Pb3Sn2S2Se3 [R-3m], (11-20) surface, 6.4 Å film
functional: PBE
average nearest-neighbor distance ⟨d_NN⟩: 2.730 Å
height difference between the highest and lowest nuclei in the film: 5.634 Å
closest atom–atom distance: 2.533 Å